First-principles data

SiO2(101) (α-cristobalite, OSiMe3: 2.4 nm⁻², OH: 2.4 nm⁻²), F atom (bonded to Ta) of intact adsorbed TaF5, θ = 0.61 nm⁻² | HSE06 ΔSCF on r²SCAN+rVV10 geometries (remark: not checked against measurements; one of several forms of this termination) | core-level F 1s binding-energy shift relative to F bonded to Ta in gaseous TaF5, a mean over 5 such atoms -1.59 eV
Y2Si2O7 (amorphous), reaction Si-O + NH3 → Si-NH2 + H-O of one molecule with one Si-O bond, at one 1.61 Å bond picked for a low transition state, with the attacked Si bonded to 4 O, and the leaving O to 1 Si and 2 Y at angles of 88° and 141° to the bond, at the transition state | r²SCAN+rVV10 (remark: a learned potential made the glass; other bonds change too; the highest of 2 saddles; the attacked bond doesn't fully break) | Bader charge on the attacked Si atom 3.17 e | Bader charge of the leaving oxygen -1.50 e | q_Bader(N of the molecule) -1.47 e | net atomic charge of the transferred H from Bader analysis 0.68 e
Ge (No. 227), Cr_i at the (111) ESF, charge state +1 | PBEsol on rescaled r²SCAN geometries (VASP) (remark: not checked against measurements) | segregation energy (on the site in or beside the fault that is lowest in r2SCAN, but not in this method, negative if bound) -0.007 eV
[Ca(C2H7O7P2)(H2O)5]+ (solvent: water), distorted pentagonal bipyramidal, singlet, ligand bound by 2 phosphoryl O, protonated at alcohol O and phosphoryl O ×3; ligand, in any protonation state: 1-hydroxyethane-1,1-diphosphonate | B3LYP-D4/C-PCM with no outer waters | minimum Ca–O_phosphoryl distance 2.365 Å | longest Ca–O(phosphoryl) bond length 2.382 Å | shortest Ca–OH2 bond length 2.409 Å | d_max(Ca–OH2) 2.459 Å
ferroelectric orthorhombic HfO2, C dopant on an O site adjacent to a Si dopant on a Hf site (C(O)–Si(Hf)), charge -1, spin 1/2, on the O site with 4 Hf at a mean 2.18 Å, about C1 symmetry, nucleus: Si with 3 O at 1.68 to 1.74 Å and 1 C at 1.86 Å, part of the defect, 1.86 Å from the atom with the most spin | hybrid DFT (HSE06) (remark: this charge is never the stable one; the electron may be partly the host's own) | integrated spin magnetization in the atom's Voronoi volume 0.002 electrons | net s-electron spin within the atom's projector augmented-wave sphere -0.005 electrons | atomic p spin population ρp (PAW sphere) -0.004 electrons | d-projected spin magnetization within the atom's PAW sphere 0.004 electrons
zirconium silicide (ZrSi2) (No. 63), vacancy-mediated Bi diffusion, replacing Si, paired with a vacancy on the Si sublattice, axis lengths c < a < b | DFT (r2SCAN) (remark: not checked against measurements; activation energies built on it missed their lab check) | activation energy for migration in the [100] direction 1.06 eV | upper-bound migration barrier for diffusion in the (010) plane 1.08 eV | upper limit on the migration energy for diffusion in all three dimensions 2.74 eV | E_saddle,max (solute hops) − E_min (solute–vacancy pair) 0.45 eV
gaseous TiH(vinyl)3, name: hydridotrivinyltitanium | binary-encounter-Bethe (BEB) theory on G0W0 levels//ωB97X-D3(BJ) (remark: not checked against measurements) | ⟨σ_ion v⟩ for Maxwellian electrons at kT_e = 2 eV 8.7e-16 m³/s | ⟨σ_ion v⟩ for Maxwellian electrons at kT_e = 3 eV 6.2e-15 m³/s | ⟨σ_ion v⟩ for Maxwellian electrons at kT_e = 5 eV 3.5e-14 m³/s | ⟨σ_ion v⟩ for Maxwellian electrons at kT_e = 10 eV 1.6e-13 m³/s
Hf2Si2O5N2 (amorphous), one He atom, energetically preferred site in one glass model, centered 2.75 Å from the nearest atom of the unperturbed network, closest approach He–O at 2.76 Å, guest at rest | r²SCAN+rVV10 (remark: a learned potential made the glass) | highest harmonic frequency of the guest (host atoms fixed) 190 1/cm | 2nd highest harmonic frequency of the guest (host atoms fixed) 140 1/cm | 3rd highest harmonic frequency of the guest (host atoms fixed) 80 1/cm
the gas-phase dissociative ionization e⁻ + Te(NH2)(NEt2) → Te(NH2) + NEt2⁺ (rearranged) + 2 e⁻ | ωB97M-V//ωB97X-D3(BJ) (remark: not checked against measurements) | 0 K thermochemical threshold energy 6.87 eV
Os-Al compound OsAl (No. 221), freestanding 3.03 nm (111) film, 35 atomic layers, Al-terminated on both sides, T = 300 K, transport along [1-21] | PBEsol + non-self-consistent spin-orbit coupling on rescaled r²SCAN geometries (remark: not checked against measurements) | ballistic conductance divided by width (Gb/W) 30.8 G₀/nm | Sharvin conductance per unit area 0.788 ×10¹⁵ S/m² | per-area ballistic conductance ratio (G/A)/(G/A)_bulk 0.632 | conductivity relative to bulk at the same constant relaxation time 0.368
the reaction Zr(CH3)Cl3* → ZrCl3* + CH3* on Al-terminated D023-ZrAl3(110) | optB88-vdW//rev-vdW-DF2 (remark: this method puts whole depositions too far uphill) | reaction energy E_rxn, non-interacting separate adsorbates 0.46 eV
Ir(CH2CHCH2)3(ads) → Ir(CH2CHCH2)2(ads) + CH2CHCH2(ads) on O-covered Ir(111), initial O coverage 7.4 atoms nm⁻², A = 1.61 nm² | harmonic transition-state theory on r²SCAN+rVV10//rev-vdW-DF2 (remark: the same calculation in rev-vdW-DF2 missed its lab check on clean surfaces' barriers; may be too fast, as any rise to the separated fragments isn't counted) | log10 kf(200 °C) in s⁻¹ 10.6 | log10 kf(300 °C) in s⁻¹ 10.9 | log10 kf(400 °C) in s⁻¹ 11.1
surface-hydroxylated α-Al2O3(0001) with bridge-bonded OH at an areal density of 15.3 nm⁻², band of the bend of OH bonded to two Al and Zn (mixed with the bend of OH bonded to two Al; the highest in wavenumber of 3 such; one mode per cell) at the reacting site after the step O-SiMe3* + ZnEt2 → O-ZnEt* + SiMe3Et (earlier: SiMe3(NMe2) binds at O-H and loses NMe2 as HNMe2), simulation cell of 1.4 nm² | r²SCAN+rVV10 (remark: such values missed their lab check in r2SCAN+rVV10; the product may have lower forms) | harmonic vibrational wavenumber ν̃ 1117 1/cm | vibrational wavenumber in the harmonic approximation with hydrogen exchanged for deuterium 812 1/cm
polar orthorhombic (Pca21) HfO2 with Al on 6.25% of the cation sites and Mo on 3.12% of the cation sites, stress-free, one quasi-random Hf29Al2MoO64 cell | DFT (LDA) (remark: not checked against measurements; uncertain, as one strain is very soft) | VRH bulk modulus 218 GPa | shear modulus (Voigt–Reuss–Hill average) 111 GPa
an O vacancy with added Cl near the interface of amorphous Al2O3 on ZnO(11-20), 0.5 Å into the amorphous Al2O3 from interface 1 | DFT (r2SCAN) (remark: one site in one model; a lower structure may be missing; not checked against measurements) | ΔE_rxn for passivation at EF = (EC + EV)/2 of ZnO (molecular Cl2 reservoir, negative = exothermic) -0.10 eV | defect passivation reaction energy from HCl evolving 1/2 H2, exothermic negative, EF at midgap of ZnO 0.87 eV
VN/Zn0.67Mg0.33O/VN stack in short circuit ((0001)-oriented wurtzite film, V-terminated (111) electrodes), 8 cation planes thick, ordered alloy with zigzag chains of the rarer cation, rock-salt VN strained to fit the film, single domain, at the interface that the polarization points away from | r²SCAN+rVV10 (remark: not checked against measurements; an electrode reconstructed; an interface reacted) | number of contacts from film Mg to electrode V, normalized by interface area 11.0 per nm² | shortest distance from a film magnesium atom to an electrode vanadium atom 2.93 Å | ⟨d⟩ of Mg(film)–V(electrode) contacts 2.94 Å
the reaction CN* → C* + N* on Al/Co-terminated CoAl(110) precovered with 4.4 N per nm², 0.91 nm² cell | RPBE//rev-vdW-DF2 (remark: the surface itself rearranges) | forward barrier Ea,fwd, referenced to the adsorbed reactant 2.06 eV | transition-state energy relative to that on the clean surface, both referenced to the gas phase 0.31 eV
oxygen vacancy near the GeO2/Ge(111) interface, distance to interface 1 = 0.6 Å, in a-GeO2, Ge coordination number 2 | TASK (remark: one site in one model; one charge is only metastable; the same calculation in HSE06 missed its lab check) | Fermi energy relative to the Ge VBM at which charge states +1 and 0 are equally stable -1.58 eV | Fermi energy relative to the Ge VBM at which charge states 0 and -1 are equally stable 0.99 eV | Fermi energy relative to the Ge VBM at which charge states -1 and -2 are equally stable 1.06 eV
Te-doped InGaZnO4 (R3m, 11.1% of Ga sites substituted, 1.4×10²¹ cm⁻³), ordered uncharged dopants of point symmetry m, crystal with separate gallium and zinc layers, r2SCAN-optimized lattice of the undoped material, spin-orbit effects ignored | HSE06 on r²SCAN geometries (remark: not checked against measurements; another form is close in energy, and other methods may prefer it) | mean energy of the majority-spin Te p level in the conduction band (above the valence band edge) 5.71 eV | bottom of the majority-spin Te p level in the conduction band (above the valence band edge) 5.69 eV | top of the majority-spin Te p level in the conduction band (above the valence band edge) 5.73 eV | filling of the majority-spin Te p level in the conduction band 0.0 % | share on Te of the majority-spin Te p level in the conduction band 40 %
Si(111), with one H on each top Si atom, then modified (added HF: 1.7 per nm²), recoil ejection of Si from the surface, kick along the outward normal to the Si atom and not to its ligands, which has 1 Si-Si, 2 Si-F and 1 Si-H bonds to the surface or its ligands and lies 0.65 Å below the highest atom, 1.15 nm² cell at 0 K | DFT (r2SCAN) (remark: Bader's method divides the host's own bonds unreliably) | q_Bader of the kicked Si (before the kick) 2.07 e | pre-recoil average Bader net charge of the silicon atoms bonded to it 0.13 e
a-In–Ga–Zn–O with cation ratio In:Ga:Zn = 4:1:1, O atom (bonded to 4 In; 3.50 Å from the defect) at interstitial H (charge -1; as H on metal; nearest metals Ga at 1.6 Å, In at 2.0 Å, In at 3.1 Å, In at 3.3 Å and In at 3.4 Å) | DFT (r2SCAN) (remark: such values missed their lab check; a learned potential made the glass; usually not the lowest form at this charge; includes a lasting rearrangement of the glass; the sign means little, as η is near 1) | oxygen-17 quadrupolar coupling C_Q 2.15 MHz | EFG asymmetry parameter η 0.97
(11-20)-oriented 4H-SiC with an otherwise H-saturated surface, reaction SiH3CH3(g) → SiH2CH3* + H* (dissociative adsorption; SiH2CH3 goes to the C atom and H to the Si atom) at two bonded surface atoms (bare Si and bare C), simulation cell of area 1.07 nm² | HSE06-D3(BJ)//r²SCAN+rVV10 (remark: r2SCAN+rVV10 missed its lab check on barriers) | E_act (adsorbed reactants → TS) 0.20 eV | ΔETS (vs. separated reactants) -0.53 eV | reverse barrier 2.45 eV | overall energy barrier (largest rise from any state to a subsequent one) 0.20 eV
inward migration of atomic oxygen at the (111) surface of rhodium, weakest-bound atom of a 14.2 atoms/nm² O adlayer (8 per supercell), from its preferred adsorption site to its preferred subsurface site in the top 2.15 Å, others still adsorbed | rev-vdW-DF2 + harmonic transition-state theory (remark: not checked against measurements; the saddle leads to a state with a displaced host atom) | log10 of the rate coefficient in 1/s at 200 °C -13.1 | log10 of the rate coefficient in 1/s at 300 °C -8.5 | log10 of the rate coefficient in 1/s at 400 °C -5.2
C (Fd-3m), Co on C's site, net spin 0 μB at charge +1 and 1 μB at charge 0 | hybrid DFT (HSE06) | configuration-coordinate difference ΔQ between the q = +1 and q = 0 equilibrium geometries 0.97 amu^½ Å | maximum displacement of any atom between the q = +1 and q = 0 geometries 0.10 Å
surface dissociation step Hf(NH3)I3* + * → Hf(NH2)I3* + H* on Hf/N-terminated HfN(100) | harmonic transition-state theory on RPBE//rev-vdW-DF2 (remark: the barrier may be too low, as DFT didn't follow the whole path) | log10 kf(200 °C) in s⁻¹ 9.6 | log10 kf(300 °C) in s⁻¹ 10.1 | log10 kf(400 °C) in s⁻¹ 10.4 | log10(k_rev/s⁻¹) at 300 °C, per site at unit coverages -4.2
bare tetragonal SrTiO3(001), SrO-ended, ordered monolayer of the carboxylic acid C7H6O2 (R-COOH → RCOO* + H*, R = phenyl, H* on a surface anion), molecular coverage 3.3 nm⁻², 1 per periodic cell | BEEF-vdW on rev-vdW-DF2 geometries (remark: not checked against measurements) | ΔE_rxn per molecule (vs uncoated surface + gas, negative if favourable) -2.24 eV
tetragonal P42/nmc Hf0.5Zr0.5O2 with N occupying 3.12% of anion sites and compensating V_O on 1.56% of O sites, in-plane cell vectors of the polar phase's (111) plane scaled by +2% biaxial strain, own orientation of lowest energy, one special quasi-random Hf16Zr16O61N2 cell | DFT (LDA) (remark: the same calculation in r2SCAN+rVV10 missed its lab check; the tetragonal cell is distorted, and is tetragonal only on average) | energy relative to the polar o-phase (Pca2_1) film 2.1 meV per formula unit
Sb-doped 4H-SiC (P6₃mc, 0.781% of C sites substituted, 3.8×10²⁰ cm⁻³), ordered neutral h-site dopants, 4 Si neighbors, undoped-host lattice (r2SCAN), site sym. 3m, w/o SOC | DFT (r2SCAN) (remark: not checked against measurements; another form is close in energy, and other methods may prefer it; the valence band edge is ill-defined) | ΔE on doping of the lowest split VBM level -0.061 eV | spectral weight of the lowest sublevel of the split valence band edge 62 % | energy shift upon doping of the second-lowest component of the split valence band maximum 0.271 eV | VBM spectral weight (second split component from the bottom) 29 %
H3PO4-induced splitting of the Si–N bond in a water-solvated silicon nitride cluster (Si(OH)3-NHSiH3), associative pathway, 4 additional explicit waters, etchant concentration 1 mol/L | PBE0-D3(BJ)/SMD//B3LYP-D4 (remark: this method missed its lab check; the change with temperature is unreliable; ωB97M-V's Si-N barriers are far below those from measured etch rates) | decadic logarithm of the Eyring–Polanyi rate per bond in s⁻¹ at 80 °C with etchant at 1 mol dm⁻³ 5.3 | decadic logarithm of the Eyring–Polanyi rate per bond in s⁻¹ at 160 °C with etchant at 1 mol dm⁻³ 4.8
titanium silicide (TiSi) (No. 62), Cd solute, chemical potentials bounded by the elemental phases or spontaneous vacancy formation, competing compounds not considered | PBEsol on r²SCAN geometries (remark: the same calculation in r2SCAN missed its lab check; this route is in doubt) | equilibrium activation energy Q for diffusion via Si vacancies in the Ti-rich limit, measured from its lowest-energy site 4.25 eV | equilibrium activation energy Q for diffusion via Si vacancies in the Si-rich limit, measured from its lowest-energy site 6.56 eV
a bilayer of PtSSe (S-Pt-Se from the bottom) on HfS2 in AbC AbC stacking, sites lettered from the bottom, anions in capitals, strained to a common lattice | HSE06 on r²SCAN+rVV10 geometries (remark: not checked against measurements) | calculated electronic band gap 1.63 eV
wurtzite ZnO, Ag dopant on a Zn site adjacent to a Li dopant on a Zn site (Ag(Zn)–Li(Zn)), charge -1, spin 1/2, about Cs symmetry, nucleus: Zn with 4 O at 1.94 to 1.99 Å, 3.0 Å from the atom with the most spin, mean of 2 alike | r²SCAN on HSE06 geometries (remark: the isotropic part lacks core polarization) | isotropic hyperfine coupling constant of ⁶⁷Zn -4.91 MHz | axial hyperfine parameter b(⁶⁷Zn) (where A∥ = a + 2b) -0.85 MHz